DFT results

formula; space group; system; method; result
Al2C4Ta3Zr3; P3m1; -; HSE12; D(E) averaged from about 0.4 eV below to about 0.4 eV above E_F 0.249 states/eV per atom
zirconium disilicide; C2/c; W substituting for Zr (WZr), on 1 of 10 sublattice sites; DFT (r2SCAN); D(E) averaged from about 0.4 eV below to about 0.4 eV above E_F 0.316 states/eV per atom
Al4Co2IrNi; R-3m; Ge substituting for Al (GeAl) (next to 6 Al, 4 Co, 3 Ir and 1 Ni), on 1 of 16 sublattice sites; DFT (r2SCAN); "D(E) averaged from about 0.4 eV below to about 0.4 eV above E_F 0.228 states/eV per atom; spin polarization near the Fermi level 25.07 %; total magnetic moment per cell 7.361 μ_B; max. atomic spin moment m_s 0.957 μ_B"
NbRuGe; P-6m2; neutral Ru-on-Ge antisite, 36-atom cell; hybrid DFT (HSE06); D(E) averaged from about 0.4 eV below to about 0.4 eV above E_F 0.467 states/eV per atom
AlIn3SbTe3; Immm; -; WC; D(E) averaged from about 0.4 eV below to about 0.4 eV above E_F 0.348 states/eV per atom
Heusler Au2InZr; -; Cu substituting for Au (CuAu), on 1 of 16 sublattice sites; r2SCAN+D3(BJ)-ATM; D(E) averaged from about 0.4 eV below to about 0.4 eV above E_F 0.328 states/eV per atom
AsRh2Sb; P21/c; -; DFT-PBEsol; "D(E) averaged from about 0.4 eV below to about 0.4 eV above E_F 0.471 states/eV per atom; G_H 60.57 GPa; isotropic Young's modulus in the Voigt–Reuss–Hill (VRH) scheme 161.5 GPa; Poisson's ratio (Voigt–Reuss–Hill average) 0.333; v_L (polycrystal) 4.927 km/s; polycrystalline transverse sound velocity 2.466 km/s"
HgPSb; P3m1; Si substituting for P (SiP), on 1 of 24 sublattice sites; GAM; D(E) averaged from about 0.4 eV below to about 0.4 eV above E_F 0.294 states/eV per atom
Al2Co2Ti; R3m; Au substituting for Co (AuCo) (next to 6 Al and 6 Co), on 1 of 14 sublattice sites; vdW-DF2; "D(E) averaged from about 0.4 eV below to about 0.4 eV above E_F 0.951 states/eV per atom; spin polarization near the Fermi level -15.83 %; total magnetic moment per cell 7.031 μ_B; max. atomic spin moment m_s 0.702 μ_B"
As4Hf3Sr; P63/mmc; neutral As vacancy (VAs) (next to 6 Hf), 48-atom simulation cell; BEEF-vdW; D(E) averaged from about 0.4 eV below to about 0.4 eV above E_F 0.343 states/eV per atom
CMo2Si2Y; P4/mmm; -; DFT-PBEsol; D(E) averaged from about 0.4 eV below to about 0.4 eV above E_F 0.538 states/eV per atom
BGe3Nb5; P63/mcm; neutral Nb vacancy (VNb) (17-fold site), 36-atom simulation cell; mTASK; D(E) averaged from about 0.4 eV below to about 0.4 eV above E_F 0.404 states/eV per atom
Rh2NiAl3; P4/mmm; -; DFT (r2SCAN); "D(E) averaged from about 0.4 eV below to about 0.4 eV above E_F 0.371 states/eV per atom; G_H 93.62 GPa; isotropic Young's modulus in the Voigt–Reuss–Hill (VRH) scheme 243.1 GPa; elastic stiffness constant C11 295.6 GPa; elastic stiffness constant C12 139.7 GPa; elastic stiffness constant C13 167.8 GPa"
C2N2Nb3Ti; R3m; O substituting for C (OC) (next to 3 Nb and 3 Ti), on 1 of 8 sublattice sites; DFT-PBEsol; D(E) averaged from about 0.4 eV below to about 0.4 eV above E_F 0.361 states/eV per atom
Ag5Al2; P-1; -; hybrid DFT (HSE06); D(E) averaged from about 0.4 eV below to about 0.4 eV above E_F 0.241 states/eV per atom
AuCoSn6; R-3; Pd substituting for Au (PdAu), on 1 of 4 sublattice sites; optB88-vdW; D(E) averaged from about 0.4 eV below to about 0.4 eV above E_F 0.561 states/eV per atom
Nb4InGaC2; P-6m2; -; DFT-PBEsol; D(E) averaged from about 0.4 eV below to about 0.4 eV above E_F 0.412 states/eV per atom
Au2InSb; Pmmn; -; DFT-PBEsol; D(E) averaged from about 0.4 eV below to about 0.4 eV above E_F 0.349 states/eV per atom
Cu8In3Sn; P3m1; -; DFT (LDA); D(E) averaged from about 0.4 eV below to about 0.4 eV above E_F 0.272 states/eV per atom
As2Au3La; P-1; Zr substituting for La (ZrLa), on 1 of 4 sublattice sites; DFT-PBEsol; D(E) averaged from about 0.4 eV below to about 0.4 eV above E_F 0.291 states/eV per atom
AuMgO2; Cmmm; -; revTPSS; D(E) averaged from about 0.4 eV below to about 0.4 eV above E_F 0.241 states/eV per atom
OSc3; R-3c; -; hybrid DFT (HSE06); D(E) averaged from about 0.4 eV below to about 0.4 eV above E_F 0.743 states/eV per atom
AgCo2Cu2; R-3m; Mg substituting for Ag (MgAg), on 1 of 7 sublattice sites; r2SCAN+rVV10; "D(E) averaged from about 0.4 eV below to about 0.4 eV above E_F 0.544 states/eV per atom; spin polarization near the Fermi level -50.42 %; max. atomic spin moment m_s 1.953 μ_B"
Cu2NiZn3; P-3m1; neutral Zn vacancy (VZn) (next to 5 Cu and 3 Ni), 36-atom simulation cell; hybrid DFT (HSE06); D(E) averaged from about 0.4 eV below to about 0.4 eV above E_F 0.283 states/eV per atom
CoIr3Si2; Pmc21; neutral Ir vacancy (VIr) (next to 8 Ir and 5 Si), 24-atom simulation cell; OFR2; "D(E) averaged from about 0.4 eV below to about 0.4 eV above E_F 0.620 states/eV per atom; spin polarization near the Fermi level -14.11 %; total magnetic moment per cell 4.566 μ_B; max. atomic spin moment m_s 1.231 μ_B"
Ca2InRh4Sb3; C222; Bi substituting for Sb (BiSb) (4-fold site), on 1 of 9 sublattice sites; r2SCAN+SOC; D(E) averaged from about 0.4 eV below to about 0.4 eV above E_F 0.561 states/eV per atom
Ba2Cr2O8Sr; R3m; -; DFT (r2SCAN); "D(E) averaged from about 0.4 eV below to about 0.4 eV above E_F 0.390 states/eV per atom; spin polarization near the Fermi level 100 %; max. atomic spin moment m_s 0.909 μ_B"
MgRhZn; I4mm; Li substituting for Mg (LiMg), on 1 of 9 sublattice sites; r2SCAN+SOC; D(E) averaged from about 0.4 eV below to about 0.4 eV above E_F 0.269 states/eV per atom
RuH; Fm-3m; Fe substituting for Ru, 1 in 16; DFT (r2SCAN); "D(E) averaged from about 0.4 eV below to about 0.4 eV above E_F 0.571 states/eV per atom; spin polarization near the Fermi level -0.30 %; total magnetic moment per cell 2.66 μ_B; max. atomic spin moment m_s 2.906 μ_B"
CaAu2Ge2; Fmmm; -; DFT (LDA); D(E) averaged from about 0.4 eV below to about 0.4 eV above E_F 0.307 states/eV per atom
AlNi4U; F-43m; -; r2SCAN+SOC; D(E) averaged from about 0.4 eV below to about 0.4 eV above E_F 1.253 states/eV per atom
As3CuGe2; Cm; Se substituting for As (SeAs) (next to 2 Cu and 2 Ge), on 1 of 15 sublattice sites; hybrid DFT (HSE06); D(E) averaged from about 0.4 eV below to about 0.4 eV above E_F 0.144 states/eV per atom